Compound, Space group, Theory, Result
tetragonal Np₂Be₄AlSi₃, P4̄m2, r2SCAN meta-GGA, closest Be–Si contact distance 2.23 Å; closest Be–Al contact distance 2.36 Å; closest Np–Si contact distance 2.98 Å
tetragonal Ce₄WO₁₀, I4/m, r2SCAN+U, W spin moment magnitude (with SOC) 1.12 μB; total spin mag. moment incl. SO coupling 1.97 μB per formula unit
Tl2AgPaS4, P2/m, r2SCAN+rVV10 shifted to the HSE06 gap, n(589 nm) at 53° from c 3.29; b-axis refractive index at 589 nm 3.52; refractive index at 589 nm in a direction 36° from the a axis 3.86
tetragonal Sr₄MnAs₄, P4₂/nmc, r2SCAN+rVV10, computed energy gap 0.00 eV
Ba6BiSb2As, P21/c, r2SCAN+rVV10, bulk modulus B0 24 GPa
Sc5CuAu4, P4/mmm, r2SCAN meta-GGA, hyperbolic window width 0.00 eV; average interband ε₂ between 800 and 2500 nm 20
tetragonal LaCu₄As₃, P4/mmm, r2SCAN meta-GGA, plasma frequency 4.19 eV; √⟨v_F²⟩ 5.88 ×10⁵ m/s; ρλ 17.2 ×10⁻¹⁶ Ω m²; min. plasma freq. 3.98 eV; largest intraband plasma frequency 4.58 eV; ρλ product along the best axis 14.8 ×10⁻¹⁶ Ω m²
orthorhombic Mg₁₄HfNb, Amm2, r2SCAN meta-GGA, "hafnium 5d occupation number per atom 3.7; hafnium 5d band centre (filled states only, Fermi level at zero) -1.26 eV; niobium 4d occupation number per atom 5.0; niobium 4d band centre (filled states only, Fermi level at zero) -1.25 eV"